crystal  symmetry  system  functional  remark  result
SiCl₂SiCl₃ adsorbed on the Si/Ti termination of Ti₅Si₃(0001)  -  -  RPBE//rev-vdW-DF2  the same calculation in rev-vdW-DF2 missed its lab check; the program warned about an electronic state; some starts fell apart, so it may be short-lived  ΔE_form with HCl, SiH₄ and H₂ gases as the energy reference -4.75 eV
wurtzite-type ZnO(0001) with a hydroxyl coverage of 5.6 bridging OH per nm²  -  reaction O-H* + SnCl4 → O-SnCl3* + HCl (first ligand exchange), 1.08 nm² supercell  rev-vdW-DF2//r²SCAN+rVV10  not checked against measurements; other bonds change too; the polar slab has an unscreened field  pre-reaction adsorption energy (negative = energetically favorable) -2.59 eV; reaction energy with reactants and products at infinite separation -1.13 eV; net energy change for adsorption plus surface reaction, starting from separated reactants and excluding product desorption -1.72 eV; gaseous product desorption energy 0.59 eV
amorphous silicon oxycarbide with 9% C and no H (modelled as Si42C10O64)  -  reaction Si-C + HCl → Si-Cl + H-C of one molecule with one Si-C bond, at one 1.88 Å bond picked for a low product, with the attacked Si bonded to 3 O and 1 C, and the leaving C to 4 Si at angles of 108°, 110° and 128° to the bond  r²SCAN+rVV10  this method missed its lab check on reaction energies; the glass is a bond-switching model  ΔG of reaction at 25 °C, 1 bar per gas -1.23 eV; ΔG of reaction at 400 °C, 1 bar per gas -0.63 eV; ΔG of reaction at 900 °C, 1 bar per gas 0.16 eV
Hf₀.₅Zr₀.₅O₂ with the monoclinic P21/c structure, Ho acceptors on 18.8% of the cation sublattice, O-site vacancies (4.69%) providing charge compensation  -  fully relaxed, single Hf₁₃Zr₁₃Ho₆O₆₁ SQS  r²SCAN+rVV10  -  volumetric mass density 7.972 g cm⁻³; effective IR-active phonon frequency 335 1/cm
neutral Ge–Si bond hydrolysis in Ge(SiH₃)(OH)₂–SiH₃ (SiGe cluster model) in water  -  extra explicit H2O: 6, medium: pure water, path: associative, not the lowest found  ωB97M-V/SMD//B3LYP-D4  this method missed its lab check; the vibrations don't confirm a saddle; ωB97M-V's barriers for Ge and SiGe are far above those from measured etch rates  Gibbs free energy of activation ΔG‡ at 25 °C for the greatest climb from the reactants or any previously reached minimum 151.9 kJ/mol
SiH₂Cl₂/hydroxylated MgO(111) with 13.1 bridging OH nm⁻²  -  coverage 1.09 per nm², reacted: split into SiH2 (on O) and 2 × Cl (unbound), 2 Si-Cl bonds opened  HSE06-D3//r²SCAN+rVV10  not checked against measurements; other products may be lower  reactive adsorption energy from the gas (negative if exothermic) -1.28 eV
Al1 Rh1  Pm3̄m, No. 221  Ga_Rh defect  PBEsol on r²SCAN geometries  not checked against measurements  solution energy of Ga relative to bulk Ga and bulk Rh 3.13 eV
α-cristobalite SiO2(101) with 4.9 single silanols per nm²  -  band of the O-H stretch of hydrogen-bonded OH bonded to Si (the lower in wavenumber of 2 such; one mode per cell) at the reacting site after the step Si-O-H* + HfCl4 → Si-O-HfCl3* + HCl (earlier: SiCl4 binds at O-H and loses Cl as HCl, then H2O replaces the grafted group's Cl with OH, releasing HCl (three times)), 1.6 nm² cell  GGA-PBEsol  the product may have lower forms  ⟨d⟩ of the stretching bonds 1.009 Å
Al1 Cu1  C2/m, No. 12  Clᵢ defect, with one Cu atom displaced from its lattice site, β = 125°  RPBE  not checked against measurements; a lower pair with a displaced host atom isn't counted  ΔE_f relative to the most stable Cl site (Cu-rich limit set by E_f = 0 for a native defect) 0.40 eV; ΔE_f relative to the most stable Cl site (Al-rich limit set by E_f = 0 for a native defect) 0.65 eV; formation energy relative to the most stable Cl site, at the midpoint of the chemical potential range 0.45 eV
amorphous oxide of In and Ga in the atomic ratio 1:5  -  Ga atom (bonded to 4 O; 2.27 Å from the defect) at interstitial H (charge -1; as H on metal; nearest metals Ga at 1.5 Å, Ga at 2.3 Å, Ga at 2.9 Å, Ga at 3.3 Å and In at 3.4 Å)  r²SCAN  such values missed their lab check; a learned potential made the glass; usually not the lowest form at this charge  C_Q(⁷¹Ga) -19.7 MHz; asymmetry η_Q of the quadrupole coupling tensor 0.67
ZrO₂ with the monoclinic P21/c structure, Tb acceptors on 18.8% of the cation sublattice, O-site vacancies (4.69%) providing charge compensation  -  fully relaxed, single Zr₂₆Tb₆O₆₁ SQS  r²SCAN+rVV10  -  effective coordination number around Tb 6.6; mean bond distance of Tb to its bonded neighbours 2.302 Å; effective coordination number around Zr 6.4; mean bond distance of Zr to its bonded neighbours 2.132 Å; effective coordination number around O 3.3; mean bond distance of O to its bonded neighbours 2.154 Å
Al4Sb3As  P-43m  Ir on Al's site, an ordered alloy  DD-RSH-CAM  a lower state may be missing  0–0 transition energy for electron capture starting from charge state +1 1.08 eV; structural relaxation energy after a defect of charge +1 captures an electron 0.13 eV; average phonon energy ⟨ħω⟩ for electron trapping at a defect of charge +1 25 meV; lower limit of the Huang-Rhys parameter for electron capture at q = +1 5.2; classical barrier for nonradiative electron capture in the +1 charge state 1.77 eV; photoluminescence peak energy for radiative recombination of a conduction-band electron with the defect in charge state +1 0.95 eV
single Rh adatom at an A step (with a square microfacet) of Ag(111)  -  -  transition-state theory on PBEsol with r²SCAN+rVV10's prefactor  the same calculation in r2SCAN+rVV10 missed its lab check on barriers; the adatom is metastable, as it's lower once it enters or rearranges the surface  rate constant k(25 °C) per path for descent of the step by hopping 6e-05 s⁻¹; rate constant k(100 °C) per path for descent of the step by hopping 0.13 s⁻¹; rate constant k(250 °C) per path for descent of the step by hopping 760 s⁻¹; rate constant k(400 °C) per path for descent of the step by hopping 95000 s⁻¹
elemental W in bulk form  Im-3m  etch reaction W(s) + 5 CO(g) → W(CO)5(g)  rev-vdW-DF2//r²SCAN+rVV10  not checked against measurements  overall reaction energy per removed atom -2.89 eV
a single Os adatom on Rh(110)  -  -  transition-state theory on RPBE with PBEsol's prefactor  the same calculation in r2SCAN+rVV10 missed its lab check on barriers; functionals disagree on its spin; the prefactor is assumed, and may be tenfold off  exchange rate per path with a surface atom at 25 °C 480 s⁻¹; exchange rate per path with a surface atom at 100 °C 39000 s⁻¹; exchange rate per path with a surface atom at 250 °C 5.8e+06 s⁻¹; exchange rate per path with a surface atom at 400 °C 9.4e+07 s⁻¹
surface reaction SiH₃Cl* → SiH₂Cl* + H* over PtSi(011), Si-terminated, axes b < a < c, with a preadsorbed F density of 5.1 per nm²  -  surface cell area 1.58 nm²  harmonic transition-state theory on optB88-vdW//rev-vdW-DF2  the same calculation in rev-vdW-DF2 missed its lab check on clean surfaces' barriers  log10 of the rate constant of the forward reaction in s⁻¹ at 200 °C 4.7; log10 of the rate constant of the forward reaction in s⁻¹ at 300 °C 6.1; log10 of the rate constant of the forward reaction in s⁻¹ at 400 °C 7.1
aqueous conversion of [RuO2(C4H4O6)(H2O)] (trigonal bipyramidal, triplet, ligand bound by 1 alcohol O and 1 carboxyl O, protonated at alcohol O and carboxyl O) to [RuO(C4H4O6)(OH)2] (square pyramidal, singlet, ligand bound by 2 alcohol O, protonated at carboxyl O ×2)  -  balanced by liquid water; ligand, in any protonation state: L-tartrate  PBE0-D3(BJ)/SMD//B3LYP-D4 with no outer waters  not checked against measurements  standard Gibbs energy change at 25 °C -13.2 kJ/mol
non-crystalline Y₂Si₂O₇  -  reaction Si-O + HF → Si-F + H-O of one molecule with one Si-O bond, attack on Si with 4 O ligands, at one bond of length 1.64 Å selected for a low TS, leaving O attached to 1 Si and 2 Y at 106° and 147° relative to the bond  r²SCAN+rVV10  a learned potential made the glass; other bonds change too; the molecule splits at another bond first  zero-point contribution to the energy of reaction (referenced to the isolated molecule and pristine glass) 0.11 eV
low-density a-InGaZnO₄ (ρ = 5.24 g/cm³)  -  O atom (neighbours Ga at 1.86 Å (which has 3 O), Zn at 1.99 Å (4 O), In at 2.09 Å (5 O); 2.78 Å from the defect) at an O vacancy (charge 0; the missing O was bonded to 2 Ga and 1 Zn; nearest metals Ga at 1.3 Å, Ga at 1.5 Å, Zn at 3.1 Å, Ga at 3.9 Å and In at 3.9 Å), 1 eV smearing, energy calibration from the experimental ZnO peak position  r²SCAN with a full core hole  such values missed their lab check; a learned potential made the glass  O K-edge absorption onset at a cross section of 0.25 Mb 531.28 eV; centroid energy of the O K-edge absorption spectrum between 528 and 548 eV 538.51 eV; position of the 1st of 4 absorption peaks at the O K edge 533.9 eV; O K-edge absorption peak energy (2nd of 4 peaks) 537.8 eV; position of the 3rd of 4 oxygen K-edge X-ray absorption peaks 539.7 eV; photon energy of the 4th of 4 absorption maxima at the oxygen K edge 543.9 eV
TaAl3  I4/mmm  D022 structure, in compression along [110], other stresses relaxed  GGA-PBEsol  past the first instability in r2SCAN  σ_true (compression positive) at compressive strain ε = 14% 81.7 GPa; σ_true (compression positive) at compressive strain ε = 16% 102.3 GPa; σ_true (compression positive) at compressive strain ε = 18% 126.5 GPa; σ_true (compression positive) at compressive strain ε = 20% 154.4 GPa; σ_true (compression positive) at compressive strain ε = 22% 186.8 GPa; σ_true (compression positive) at compressive strain ε = 24% 223.3 GPa
zinc-blende BN  -  (Si_B–V_N) defect complex, q = 0, S = 1, approx. C3v  DD-PBE0 on HSE06 geometries  such values missed their lab check; not corrected for spin contamination  spin-spin dipolar zero-field splitting parameter D 2692 MHz; spin-spin ZFS parameter abs(E_SS) 0.00 MHz
Zr  P6₃/mmc, No. 194  F–vacancy complex, F at a site neighboring 5 Zr  r²SCAN  not checked against measurements  interstitial F–vacancy binding energy without zero-point correction (positive = attractive) 0.56 eV; E_bind(F_i–vacancy) incl. ZPE (attraction positive) 0.56 eV
transition state of the gas-phase protolysis Rh(EtCp)(CO)2 + N2H4 → Rh(NH2NH)(CO)2 + EtCpH  -  singlet path; EtCpH: 1-ethylcyclopentadiene  ωB97X-D3(BJ)  -  length of the developing hydrogen–carbon bond 1.20 Å; Mayer's bond order for the nascent hydrogen-carbon bond 0.71
Al3 Sc1  Pm3̄m, No. 221  random substitution of scandium by argon, concentration 23% on the scandium sublattice, 5.8 per 100 sites overall  GGA-PBEsol  many defects may have changed form on relaxing  typical nearest-neighbour Ar–Ar separation 3.81 Å; typical shortest Ar–Sc distance for each Ar atom 4.09 Å; typical shortest Ar–Al distance for each Ar atom 2.85 Å; typical nearest-neighbour Sc–Sc separation 4.05 Å; typical shortest Sc–Al distance for each Sc atom 2.86 Å; typical nearest-neighbour Al–Al separation 2.84 Å
gaseous Ti(NCO)4  -  name: tetrakis(isocyanato)titanium  G0W0@ωB97X-D3(BJ)//ωB97X-D3(BJ)  not checked against measurements  ionization energy of occupied level 1, counted from the highest, degenerate levels grouped 11.2 eV; ionization energy of occupied level 2, counted from the highest, degenerate levels grouped 12.0 eV; ionization energy of occupied level 3, counted from the highest, degenerate levels grouped 12.4 eV; ionization energy of occupied level 4, counted from the highest, degenerate levels grouped 16.3 eV; ionization energy of occupied level 5, counted from the highest, degenerate levels grouped 16.7 eV; ionization energy of occupied level 6, counted from the highest, degenerate levels grouped 17.2 eV
Si–N bond scission by aqueous HF/H₃PO₄ in the SiN_x model cluster Si(OH)F₂-NHSiH₃  -  3 more waters included explicitly, 1 mol dm⁻³ etchant with its components already associated, proceeds associatively  ωB97M-V/SMD//B3LYP-D4  this method missed its lab check; no saddle was found, so a constrained structure stands in for it  free energy of the third transition state (Si-N bond breaking) with respect to the isolated reactants at 25 °C -6.6 kJ/mol
interstitial H near the interface of amorphous Al2O3 on bixbyite In2O3(001)  -  2.6 Å into the bixbyite In2O3 from interface 2, bonded to 1 O at charge +1, bonded to 1 In at charge -1  r²SCAN  one site in one model; shallow levels aren't counted  charge state stable throughout the bixbyite In₂O₃ bandgap 1 e
oxygen vacancy with added hydrogen near the interface between HfO₂ and (001) germanium  -  0.4 Å deep in a-HfO₂ from interface 1 (top (001) surface of Ge)  r²SCAN  one site in one model; the passivant doesn't stay bonded at the defect; this method missed its lab check  O-H bond distance, charge state +1 0.982 Å; harmonic O-H stretch wavenumber, charge state +1 3390 1/cm; anharmonic O–H stretch-mode frequency at charge state +1 3099 1/cm; O-D stretch frequency in the harmonic approximation, charge state +1 2468 1/cm; anharmonic ν(O-D), q = +1 2316 1/cm
Si2CN4  Aea2  Mo on C's site  HSE  -  d_NN(Mo–N) at q = +2 1.70 Å; Δr(Mo) from the lattice site, q = +2 1.19 Å; d_NN(Mo–N) at q = +1 1.72 Å; Δr(Mo) from the lattice site, q = +1 1.03 Å; d_NN(Mo–N) at q = 0 1.74 Å; Δr(Mo) from the lattice site, q = 0 1.22 Å
wurtzite GaN  P6₃mc, No. 186  (Cd_Ga–Zn_Ga) defect complex, charge -1, spin 1/2, about C1 symmetry, nucleus: N with 2 Ga at 1.91 to 1.92 Å, 1 Zn at 2.01 Å and 1 Cd at 2.22 Å, with the most spin  HSE  -  principal component of A(¹⁴N) with the smallest absolute value -7.11 MHz; ¹⁴N A-tensor eigenvalue of intermediate magnitude -7.30 MHz; largest-magnitude principal value of the ¹⁴N hyperfine tensor 78.8 MHz; core contribution to A_iso(¹⁴N) -29.3 MHz
elementary step Si₂H₆* → SiH₃SiH₂* + H* on NiSi(111) (Ni/Si termination, Cl precoverage 6.9 nm⁻²)  -  surface cell area 1.16 nm²  optB88-vdW//rev-vdW-DF2  not checked against measurements; the layer rearranges into a higher form than its reference, and a lower one may exist  reaction energy relative to isolated adsorbed species, without coadsorbate interactions -0.19 eV
Si₀.₅Ge₀.₅(100) in which the dimer Si carries OH and the dimer Ge carries H, alternating sides along the row  -  band of the Si-O stretch of OH bonded to Si (mixed with the bend of OH bonded to Si; motion of the slab's own bonds; the higher in wavenumber of 2 such; 2 modes per cell) at the reacting site before the step O-H* + SiMe3(NMe2) → O-SiMe3* + HNMe2, cell area 1.2 nm²  r²SCAN+rVV10  not checked against measurements; one random arrangement of the alloy  infrared intensity I_⊥ (per cell, field perpendicular to the surface plane) 2.1 km/mol